Calculated properties

hydroxylated monoclinic HfO2(-111) surface (2.3 terminal OH/nm², 2.3 bridging OH/nm²), Hf atom (in Cl2Hf; bonded to 2 Cl, and to 2 O of the surface) of the adsorbed product of the step O-H* + O-HfCl3* → (O)2HfCl2* + HCl (earlier: HfCl4 binds at O-H and loses Cl as HCl), coverage 0.76 × 10¹⁴ cm⁻²
functional: HSE06 ΔSCF on r2SCAN+rVV10 geometries
remark: its lab check passed, but had no case like this; its calibration, in a metal, may not carry over; the product may have lower forms; less sure for a transition metal in a compound
Hf 4f7/2 BE (vs. E_vac of the adsorbate-free surface, one-point calibration to experiment): 21.75 eV